Calculated properties

- KGdSiSe₄ (P2₁, monoclinic), 155Gd Mössbauer resonance: r²SCAN+rVV10 isomer shift δ at the Gd site referred to a source embedded in SmPd₃ 0.57 mm/s, quadrupole coupling eQV_zz at the Gd site -3.13 mm/s, Gd-site V_zz -7.10 ×10²¹ V/m², η of the EFG at Gd 0.73
- alpha-Gd₂NCl₃, 155Gd Mössbauer resonance: r2SCAN isomer shift δ at the Gd site referred to a source embedded in SmPd₃ 0.54 mm/s, quadrupole coupling eQV_zz at the Gd site 7.60 mm/s, Gd-site V_zz 17.3 ×10²¹ V/m², η of the EFG at Gd 0.59
- K₃Gd(BH₄)₆ (P2₁/c, monoclinic), 155Gd Mössbauer resonance: r2SCAN isomer shift δ at the Gd site referred to a source embedded in SmPd₃ 0.57 mm/s, quadrupole coupling eQV_zz at the Gd site 0.90 mm/s, Gd-site V_zz 2.04 ×10²¹ V/m², η of the EFG at Gd 0.65
- GdAuPb (F4̄3m, cubic), 155Gd Mössbauer resonance: r2SCAN isomer shift δ at the Gd site referred to a source embedded in SmPd₃ 0.46 mm/s, quadrupole coupling eQV_zz at the Gd site -0.04 mm/s, Gd-site V_zz -0.093 ×10²¹ V/m², η of the EFG at Gd 0.00
- K₃GdCl₆ (P2₁/c, monoclinic), 155Gd Mössbauer resonance: r²SCAN+rVV10 isomer shift δ at the Gd site referred to a source embedded in SmPd₃ 0.51 mm/s, quadrupole coupling eQV_zz at the Gd site 0.79 mm/s, Gd-site V_zz 1.80 ×10²¹ V/m², η of the EFG at Gd 0.79
- GdMgAg (P-62m), 155Gd Mössbauer spectrum: r2SCAN isomer shift δ at the Gd site referred to a source embedded in SmPd₃ 0.29 mm/s
- Gd₂(C₃H₂O₆)₃·6H₂O (R32, rhombohedral), 155Gd Mössbauer resonance: r²SCAN+rVV10 isomer shift δ at the Gd site referred to a source embedded in SmPd₃ 0.59 mm/s, quadrupole coupling eQV_zz at the Gd site -1.84 mm/s, Gd-site V_zz -4.19 ×10²¹ V/m², η of the EFG at Gd 0.00
- Ba6Gd2W3O18 (R-3m), 155Gd Mössbauer spectrum: r2SCAN isomer shift δ at the Gd site referred to a source embedded in SmPd₃ 0.44 mm/s, quadrupole coupling eQV_zz at the Gd site 0.59 mm/s, Gd-site V_zz 1.33 ×10²¹ V/m², η of the EFG at Gd 0.00